Simulation summary

gaseous Mo(MeCp)(CO)2(NO), name: dicarbonyl(methylcyclopentadienyl)(nitrosyl)molybdenum by binary-encounter-Bethe (BEB) theory on G0W0 levels//ωB97X-D3(BJ) (remark: not checked against measurements) -> electron-impact ionisation rate coefficient for Maxwellian electrons at kT = 2 eV 1.3e-15 m³/s, electron-impact ionisation rate coefficient for Maxwellian electrons at kT = 3 eV 8.1e-15 m³/s, electron-impact ionisation rate coefficient for Maxwellian electrons at kT = 5 eV 4.4e-14 m³/s, electron-impact ionisation rate coefficient for Maxwellian electrons at kT = 10 eV 2.1e-13 m³/s
amorphous In-Ga-Zn-O (In:Ga:Zn = 1:3:2), O atom (bonded to 3 Ga; 2.76 Å from the defect) at an O vacancy (charge +2; the missing O was bonded to 2 Ga and 1 Zn; nearest metals Ga at 2.0 Å, Zn at 2.2 Å, Ga at 2.2 Å, Ga at 2.9 Å and Ga at 2.9 Å) by LAK on r2SCAN geometries (remark: such values missed their lab check; a learned potential made the glass) -> ¹⁷O quadrupolar coupling constant C_Q 5.66 MHz
amorphous In-Ga-Zn oxide (In:Ga:Zn = 4:1:1), O atom (bonded to 2 In and 1 Ga; 3.05 Å from the defect) at an O vacancy (charge 0; the missing O was bonded to 3 In; nearest metals In at 1.7 Å, In at 2.1 Å, In at 2.5 Å, In at 3.1 Å and In at 3.1 Å) by HSE06 on r2SCAN geometries (remark: such values missed their lab check; a learned potential made the glass; it may ionize in a larger cell) -> ¹⁷O quadrupolar coupling constant C_Q 6.36 MHz
amorphous oxide of Ga and Zn in the atomic ratio 1:1, O atom (neighbours Ga at 1.84 Å (which has 4 O), Ga at 1.87 Å (4 O), Zn at 1.95 Å (4 O)), defect-free, quenched sample 2, 1 eV broadening, energy scale calibrated to ZnO's measured peak by r2SCAN with a full core hole (remark: not checked against measurements; a learned potential made the glass) -> σ_abs at the only O K-edge peak 1.27 Mb